Calculated properties

compound  case  method  remark  energy of defect formation with the Fermi level at the gap centre [eV]  most stable charge state with the Fermi level at midgap [e]
rutile SnO$_2$  $\mathrm{F_{i}}$, using elemental reference phases for the atomic chemical potentials  r2SCAN with HSE06 band edges  a lower state may be missing; the guest may have taken a host atom's site; not checked against measurements  0.51  1